Computed values

HSE predicts that Sb2Te3 (No. 11) has a ρ of 5.861 g cm⁻³, a ⟨d_NN⟩ of 2.935 Å, an a of 7.515 Å, a b-axis length of 4.254 Å, a cell length c of 11.31 Å and a conventional unit cell angle β of 101.0 deg. In the lab, Sb2Te3 (R-3m) shows a density of 6.29 g/cm³ (solid at its melting point).
r²SCAN predicts that ordered Sr0.5Ca0.5Te (No. 160) has a ρ of 4.488 g cm⁻³, a ⟨d_NN⟩ of 3.242 Å, an a of 4.547 Å, a cell length c of 23.73 Å and a minimum Ca–neighbor distance d_min of 3.196 Å.
r²SCAN predicts that Mg3Ca (P63/mmc) has a ρ of 1.746 g cm⁻³, a ⟨d_NN⟩ of 3.269 Å, an a of 6.853 Å, a cell length c of 5.284 Å and an average distance from the Ca site to its 12 nearest neighbors of 3.397 Å.
r²SCAN gives NbRu2Al (No. 225) (+0.8% uniaxial deformation along [001]) a ρ of 9.141 g cm⁻³, a ⟨d_NN⟩ of 2.668 Å, a shortest Ru–neighbor distance in the first coordination shell of 2.668 Å, a d_max from Ru to its first coordination shell of 2.668 Å and a strain averaged over the two transverse directions of -0.203 %.
r²SCAN predicts that PdInSn (No. 46) has a ρ of 9.166 g cm⁻³, a ⟨d_NN⟩ of 2.847 Å, an a of 5.697 Å, a b-axis length of 6.586 Å, a cell length c of 6.566 Å and an average distance from the Pd site to its 10 nearest neighbors of 2.851 Å.
r²SCAN gives chalcopyrite CdSiAs2 (I-42d) a ρ of 5.029 g cm⁻³, a ⟨d_NN⟩ of 2.437 Å, an a of 5.920 Å, a cell length c of 10.94 Å and an average distance from the Cd site to its 4 nearest neighbors of 2.650 Å. In the lab, it shows a density of 5.12 g/cm³ (chalcopyrite, X-ray density, X-ray diffraction) and a = 5.884, c = 10.882 Å (chalcopyrite, 298 K).
r²SCAN gives CdZn3S2Se2 (No. 160) a ρ of 4.897 g cm⁻³, a ⟨d_NN⟩ of 2.413 Å, an a of 3.967 Å, a cell length c of 39.60 Å and an average distance from the Cd site to its 4 nearest neighbors of 2.567 Å.
r²SCAN gives cubic Na3Sb (Fm-3m) (+2.25% biaxial strain in the (001) plane) a ρ of 3.026 g cm⁻³, a ⟨d_NN⟩ of 3.241 Å, a shortest Sb–neighbor distance in the first coordination shell of 3.241 Å, a d_max from Sb to its first coordination shell of 3.241 Å and a relative change in the (001) interplanar spacing of -2.814 %. Experimentally, unstrained Na3Sb (P63/mmc) has a density of 2.69 g/cm³ (X-ray density).
GGA-PBEsol predicts that Sr2IrBiO6 (No. 2) (remark: not the ground state) has a ρ of 7.921 g cm⁻³, a ⟨d_NN⟩ of 2.107 Å, an a of 5.670 Å, a b-axis length of 5.779 Å, a cell length c of 5.887 Å and an average distance from the Sr site to its 12 nearest neighbors of 2.944 Å.
r²SCAN predicts that AlAsO4 (No. 141) has a ρ of 4.682 g cm⁻³, a ⟨d_NN⟩ of 1.716 Å, an a of 6.156 Å, a cell length c of 6.212 Å and a mean nearest-neighbour (NN) distance of aluminum for a coordination number of 4 of 1.882 Å. As measured, AlAsO4 (trigonal, P3121) has a density of 3.359 g/cm³.
r²SCAN predicts that HfZr3Zn2N2 (No. 8) has a ρ of 7.999 g cm⁻³, a ⟨d_NN⟩ of 2.382 Å, an a of 13.82 Å, a b-axis length of 3.280 Å, a cell length c of 5.631 Å and a conventional unit cell angle β of 96.65 deg.
r2SCAN+D3(BJ) gives ordered SbSe1.5S0.5 (No. 8) a ρ of 5.174 g cm⁻³, a ⟨d_NN⟩ of 2.465 Å, an a of 11.08 Å, a b-axis length of 3.997 Å, a cell length c of 7.887 Å and a conventional unit cell angle β of 109.7 deg.
HSE gives YAlO3 (P21/m) a ρ of 4.081 g cm⁻³, a ⟨d_NN⟩ of 1.888 Å, an a of 5.376 Å, a b-axis length of 3.499 Å, a cell length c of 7.516 Å and a conventional unit cell angle β of 109.4 deg. Measurements on YAlO3 (Pnma) find a density of 5.37 g/cm³ (298 K, Ce-activated).
HSE predicts that Ba4YLu3O10 (No. 5) has a ρ of 6.768 g cm⁻³, a ⟨d_NN⟩ of 2.252 Å, an a of 17.70 Å, a b-axis length of 6.176 Å, a cell length c of 6.365 Å and a conventional unit cell angle β of 111.1 deg.
r²SCAN gives Sc2O3 (No. 60) a ρ of 4.055 g cm⁻³, a ⟨d_NN⟩ of 2.066 Å, an a of 7.739 Å, a b-axis length of 5.329 Å, a cell length c of 5.478 Å and an average distance from the Sc site to its 6 nearest neighbors of 2.133 Å. Experiment gives Sc2O3 (cubic, Ia-3) a density of 3.864 g/cm³ (298 K).
r²SCAN predicts that Ta3MnRh4 (No. 139) has a ρ of 13.78 g cm⁻³, a ⟨d_NN⟩ of 2.745 Å, an a of 5.730 Å, a cell length c of 7.410 Å and an average distance from the Mn site to its 12 nearest neighbors of 2.785 Å.